1. amorphous InGaZnO4 (cooled at 270 K/ps), O atom (bonded to 1 In, 1 Ga and 2 Zn; 3.85 Å from the defect) at interstitial H (charge +1; as a hydroxyl; nearest metals Ga at 2.3 Å, Zn at 2.5 Å, Zn at 2.7 Å, In at 2.8 Å and In at 3.5 Å): r2SCAN meta-GGA (remark: such values missed their lab check; a learned potential made the glass; includes a lasting rearrangement of the glass) ¹⁷O quadrupole coupling C_Q (eQV_zz/h) -2.28 MHz, quadrupolar asymmetry 0.81
2. α-quartz SiO2, defect pair of a sulfur-on-oxygen substitution and a carbon-on-oxygen substitution (S_O–C_O), charge state 0, C1 symmetry: r2SCAN meta-GGA C–S bond length at the defect 1.783 Å, net spin magnetic moment 0 Bohr magnetons